cubic ScWC (space group No. 216) by r2SCAN (remark: the magnetic order is undecided) => site magnetic moment (max.) 0.08 μ_B, saturation magnetic polarisation Js 0.07 T, magnitude of the spin polarization at the Fermi level 8 %
trigonal Mg5Ni8O13 (space group No. 143) by r²SCAN+U => site magnetic moment (max.) 1.68 μ_B, saturation magnetic polarisation Js 0.00 T, min(E_non-FM) − EFM -66 meV per magnetic atom
trigonal NaCr(SeO3)2 (space group No. 143) by r²SCAN+U => site magnetic moment (max.) 2.44 μ_B, saturation magnetic polarisation Js 0.00 T, min(E_non-FM) − EFM -3.7 meV per magnetic atom
tetragonal MgNiO2 (space group No. 131) by r²SCAN+U => site magnetic moment (max.) 1.66 μ_B, saturation magnetic polarisation Js 0.00 T, min(E_non-FM) − EFM -108 meV per magnetic atom
cubic Ca3GaO (space group No. 221) by r2SCAN => site magnetic moment (max.) 0.22 μ_B, saturation magnetic polarisation Js 0.00 T, magnitude of the spin polarization at the Fermi level 0.00 %, min(E_non-FM) − EFM -12 meV per magnetic atom
cubic FeCoNiGa (space group No. 216) by r2SCAN => site magnetic moment (max.) 3.14 μ_B, saturation magnetic polarisation Js 1.34 T, magnitude of the spin polarization at the Fermi level 37 %, min(E_non-FM) − EFM 95 meV per magnetic atom
LiTl2MoF6 (space group Fm-3m) by r²SCAN+U (remark: the magnetic order is undecided) => site magnetic moment (max.) 1.76 μ_B, saturation magnetic polarisation Js 0.24 T, min(E_non-FM) − EFM 0.0 meV per magnetic atom
rock salt nickel(II) oxide by r²SCAN+U+rVV10 => site magnetic moment (max.) 1.66 μ_B, saturation magnetic polarisation Js 0.00 T, min(E_non-FM) − EFM -113 meV per magnetic atom; vs measured: ordered moment 2 μB (for Ni, bulk)
Ni2V2TeSeBr4 (space group P3m1) by r2SCAN => site magnetic moment (max.) 2.55 μ_B, saturation magnetic polarisation Js 0.00 T, magnitude of the spin polarization at the Fermi level 0.00 %, min(E_non-FM) − EFM -26 meV per magnetic atom
orthorhombic ZnFeO2 (space group No. 26) by r²SCAN+U => site magnetic moment (max.) 3.30 μ_B, saturation magnetic polarisation Js 0.00 T, min(E_non-FM) − EFM -65 meV per magnetic atom
triclinic Hg2CoMoO6 (space group No. 1) by r²SCAN+U => site magnetic moment (max.) 2.56 μ_B, saturation magnetic polarisation Js 0.00 T, min(E_non-FM) − EFM -1 meV per magnetic atom
orthorhombic WFe2B2 (space group No. 65) by r2SCAN (remark: the magnetic order is undecided) => site magnetic moment (max.) 1.83 μ_B, saturation magnetic polarisation Js 0.91 T, magnitude of the spin polarization at the Fermi level 27 %, min(E_non-FM) − EFM 3 meV per magnetic atom
monoclinic NiCo2Te4 (space group No. 12) by r2SCAN => site magnetic moment (max.) 0.52 μ_B, saturation magnetic polarisation Js 0.00 T, magnitude of the spin polarization at the Fermi level 0.00 %, min(E_non-FM) − EFM -7 meV per magnetic atom
1T-titanium dichloride by r²SCAN+rVV10 (remark: the magnetic order is undecided) => site magnetic moment (max.) 1.41 μ_B, saturation magnetic polarisation Js 0.00 T
orthorhombic LiTiO2 (space group No. 26) by r2SCAN => site magnetic moment (max.) 0.65 μ_B, saturation magnetic polarisation Js 0.16 T, magnitude of the spin polarization at the Fermi level 52 %, min(E_non-FM) − EFM -22 meV per magnetic atom
orthorhombic NiPtO3 (space group No. 33) by r²SCAN+U => site magnetic moment (max.) 1.65 μ_B, saturation magnetic polarisation Js 0.00 T, min(E_non-FM) − EFM -9 meV per magnetic atom